compound, symmetry, method, atomic volume [A^3/atom]
Nd2N, #166, vdW-DF-cx, 23.5
Cu7V6O19, P-1, r2SCAN+U, 10.7
Mg2VN3, Cmc21, r2SCAN+rVV10, 11.9
Ni2GeO4, Fd-3m, r2SCAN+U+rVV10, 9.9
La2Hf2O5S2, #139, DFT (r2SCAN), 17.8
ordered TiSn1.5Si0.5, #51, DFT (r2SCAN), 19.6
ZnAlPS, #156, DFT (r2SCAN), 20.1
TiV4W, #216, DFT (r2SCAN), 14.3